Crystal & Symmetry & Case & Theory & Remark & ³³S hfcc a_iso [MHz] & Anisotropic ³³S hyperfine parameter b (A∥ = a + 2b) [MHz] \\
\hline
wurtzite AlN & P63mc & S on N's site, charge 0, spin 1/2, about Cs symmetry, nucleus: S with 4 Al at 2.21 to 2.31 Å, part of the defect, 2.31 Å from the atom with the most spin & PBEsol on HSE06 geometries & the isotropic part lacks core polarization & -0.40 & 0.10 \\